{"formula": "NiPt3", "sg": "P4/mmm, tetragonal", "case": "under uniaxial strain of +0.8% in the [001] direction", "xc": "PBEsol", "lattice parameter a [angstrom]": 2.720, "c-axis lattice parameter [angstrom]": 7.562, "density [g/cc]": 19.11, "average nearest-neighbor distance [angstrom]": 2.625, "d_min(Pt–first shell) [angstrom]": 2.593, "maximum distance from Pt to its first-shell neighbors [angstrom]": 2.806}
{"formula": "Al5TaTi4", "sg": "P4/mmm, tetragonal", "xc": "r2SCAN+rVV10", "density of states within about 0.2 eV of the Fermi energy [states/eV per atom]": 0.718}
{"formula": "TaNbI6Br2", "sg": "C2", "case": "-0.75% uniaxial strain along [010]", "xc": "SG4", "remark": "doubtful: the gap is so narrow that the bands may be inverted", "mh* (harmonic average over directions) [mₑ]": 0.719}
{"formula": "TiRhCu4", "sg": "F-43m", "xc": "HSE06", "theoretical band gap Eg [eV]": 0.00}